Simulation summary

hydroxylated α-Al2O3(0001), with 15.3 bridging OH per nm², surface O atom (bonded to H and 2 Al, and to Al of the adsorbate; donating 2 H bonds to O; 0.1 Å above the adsorbate-free surface's top heavy atom) beside intact adsorbed AlH3(NMe3), coverage 0.73 per nm² / r²SCAN on r²SCAN+rVV10 geometries / initial-state Bader charge of O (no core hole) -1.56 e / q_Bader(O) with the core hole (hole charge included) -0.98 e
hydroxylated (-111) surface of monoclinic HfO2 with 2.3 terminal and 2.3 bridging OH groups per nm², O atom (in C8H10O2Ru; bonded to C) of the adsorbed product of the step Ru(dmbd)(CO)3 → Ru(dmbd)(CO)2* + CO (dmbd = 2,3-dimethylbutadiene), surface coverage 0.76 nm⁻² / r²SCAN on r²SCAN+rVV10 geometries (remark: the product may have lower forms) / initial-state Bader charge of O (no core hole) -1.16 e / q_Bader(O) with the core hole (hole charge included) -0.69 e / gain in QTAIM electron population of the adsorbate due to the core hole (exaggerates the charge transfer) 0.13
α-cristobalite SiO2(101) with 4.9 NH2 per nm², O atom (in O2; bonded to O; accepting an H bond from N) of reacted O3 (split into H2NO (with NH2 from the slab, with no bond to the surface) and O2 (on Si)), coverage 0.61 per nm² / r²SCAN on r²SCAN+rVV10 geometries (remark: one of several forms of this termination; the surface is metastable, as it has a lower form; other products may be lower; less sure, as electrons probably drifted into a level that the hole pulls down) / q_Bader(O) with the core hole (hole charge included) -0.13 e / gain in QTAIM electron population of the adsorbate due to the core hole (exaggerates the charge transfer) 0.51
ZrHfO4 [Pc, #7], Y–Sc complex (Y_Hf–Sc_Hf), polar orthorhombic phase, Hf and Zr in alternate (001) planes, charge 0, atom: O with 2 Zr at 2.07 to 2.20 Å, 1 Sc at 2.09 Å and 1 Y at 2.30 Å, 2.1 Å from the defect / r²SCAN / ground-state partial charge on oxygen from Bader analysis -1.35 e / defect-induced change in the Bader charge on oxygen -0.01 e
hydroxylated m-ZrO2(-111) slab with 4.5 bridge-bonded OH per nm² of surface, surface O atom (bonded to 3 Zr, and to Si of the adsorbate; 1.0 Å below the adsorbate-free surface's top heavy atom) beside intact adsorbed trisilylamine, surface coverage 0.75 nm⁻² / r²SCAN on r²SCAN+rVV10 geometries / initial-state Bader charge of O (no core hole) -1.46 e / q_Bader(O) with the core hole (hole charge included) -0.90 e